Calculated properties

- Ag2NiCoF7 (No. 74): hybrid DFT (HSE06) maximum absolute site-projected moment within Co spheres 3.19 μ_B, maximum absolute site-projected moment within Ni spheres 1.74 μ_B
- Ba3ReN4 (No. 31): DFT (r2SCAN) net magnetic moment μ 0.00 μB per atom
- SrN (No. 12), at 300 kelvin: DFT (r2SCAN) specific-heat-weighted anharmonic phonon linewidth in percent of frequency 2.9
- La2IrAgAu (No. 129): DFT (r2SCAN) Vzz at the Ir nucleus 17.3 ×10²¹ V/m², EFG asymmetry (Ir) 0.00, magnitude of the Ir quadrupole coupling constant 341 MHz, highest NQR transition frequency for Ir 170 MHz
- CaLaPdPt (No. 38): DFT (r2SCAN) EFG asymmetry (La) 0.86
- monoclinic AlGa3N4(010) [wurtzite (11-20)] on top of orthorhombic FeSe2(001): r²SCAN+rVV10 with HSE06 band edges Ev(AlGa3N4) - Ev(FeSe2) -1.09 eV, Ec(AlGa3N4) - Ec(FeSe2) 1.09 eV
- ordered Hf0.25Zr0.75O2 (No. 1), zirconium on the hafnium site, optimal growth conditions for forming the defect: r²SCAN with HSE06 band edges (remark: further charges may be stable) formation energy E_f of the defect with charge +2 for a Fermi level at the top of the valence band -1.13 eV, formation energy E_f of the defect with charge 0 for a Fermi level at the top of the valence band -0.01 eV
- LaMg2PtSi (No. 107): DFT (r2SCAN) Vzz at the Pt nucleus -23.8 ×10²¹ V/m², EFG asymmetry (Pt) 0.00
- Sr2TcH6 (Fm-3m): DFT (r2SCAN) magnitude of the Tc quadrupole coupling constant 46.0 MHz, highest NQR transition frequency for Tc 7.66 MHz, Vzz at the H nucleus 0.74 ×10²¹ V/m², EFG asymmetry (H) 0.21, magnitude of the H quadrupole coupling constant 0.051 MHz, highest NQR transition frequency for H 0.041 MHz
- CuPt-ordered Ga0.5Al0.5As (No. 160), interstitial aluminum: r²SCAN with HSE06 band edges E(+/3+) - E_VBM 0.31 eV, E_CBM - E(+/3+) 1.41 eV
- P-6m2 MoP(0001) on R-3m GeSb2Te4(0001): r²SCAN+rVV10 with HSE06 band edges (remark: this method failed a lab check: a barrier's change between two metals on one substrate) n-type barrier height -0.10 eV, p-type barrier height 0.22 eV
- TiMnCo2Ir2Ga2 (No. 115): r²SCAN with spin–orbit coupling orbital moment per Co atom (M ∥ a) 0.018 μ_B, orbital moment per Ir atom (M ∥ a) -0.012 μ_B
- Sc3TiO6 (No. 2), Sc 2p core level, reference: scandium, in space group 194: DFT (r2SCAN) electron binding energy with the valence band edge Ev taken as zero 400.01 eV, core-level shift 1.71 eV, initial-state contribution to the core-level shift 1.24 eV, final-state screening contribution to the chemical shift 0.47 eV
- Ni2W(CN)8 (I4/mcm), at 300 K: DFT (r2SCAN) intragranular κ_lat along the a axis (grain size 100 nm) 2.7 W m⁻¹ K⁻¹, lattice thermal conductivity along the b axis within a single 100 nm grain 2.7 W m⁻¹ K⁻¹, c-axis κph within one 100 nm crystallite 3.8 W m⁻¹ K⁻¹
- Sc3Au4In (No. 123): DFT (r2SCAN) Vzz at the Au nucleus -1.26 ×10²¹ V/m², EFG asymmetry (Au) 0.85, magnitude of the Au quadrupole coupling constant 16.7 MHz, highest NQR transition frequency for Au 9.31 MHz
- Cs2LiVS4 (Fddd), electrons: HSE06 with spin–orbit coupling thermopower S with 1e+18 carriers/cm³ at 600 K -659 μV/K, thermopower S with 1e+19 carriers/cm³ at 600 K -462 μV/K, thermopower S with 1e+20 carriers/cm³ at 600 K -270 μV/K, thermopower S with 1e+21 carriers/cm³ at 600 K -120 μV/K
- CaLa2Ir (No. 166): DFT (r2SCAN) Vzz at the La nucleus 0.16 ×10²¹ V/m², EFG asymmetry (La) 0.00
- Ba2CdUS5 (No. 36): r²SCAN+rVV10 shifted to the HSE06 gap optical anisotropy Δn (589 nm) 0.272
- holmium gallium garnet (Ho3Ga5O12), at 300 kelvin: DFT (r2SCAN) frequency at 50% cumulative lattice thermal conductivity for 100 nm grains 56 cm-1, frequency at 90% cumulative lattice thermal conductivity for 100 nm grains 172 cm-1
- Mn2FeWO6 (No. 1): r²SCAN+U root-mean-square displacement of Mn along one axis at 298 K 0.089 Å, root-mean-square displacement of Fe along one axis at 298 K 0.079 Å, root-mean-square displacement of W along one axis at 298 K 0.064 Å, root-mean-square displacement of O along one axis at 298 K 0.086 Å
- Al4SbAs3 (P-43m), interstitial As, in the growth that favours it most: r²SCAN+rVV10 with HSE06 band edges (remark: further charges may be stable) formation energy E_f of the defect with charge +3 for a Fermi level at the top of the valence band 2.58 eV, formation energy E_f of the defect with charge +2 for a Fermi level at the top of the valence band 3.09 eV
- AgBiF4 (No. 123), vanadium at the bismuth position: r²SCAN with HSE06 band edges (remark: further charges may be stable) zero-phonon line for hole capture in charge state 0 2.22 eV
- chalcopyrite CuBSe2 (I-42d), Se on B's site: hybrid DFT (HSE06) E(0/+) - E_VBM 0.13 eV, E_CBM - E(0/+) 2.27 eV, E(-/0) - E_VBM 0.92 eV, E_CBM - E(-/0) 1.47 eV, E(2-/-) - E_VBM 1.51 eV, E_CBM - E(2-/-) 0.88 eV
- tetragonal AlInAs2(112) [zincblende (110)] on top of sillenite Bi12GeO20(110): r²SCAN+rVV10 with HSE06 band edges (remark: this method missed its lab check) Ec(AlInAs2) - Ec(Bi12GeO20) 0.39 eV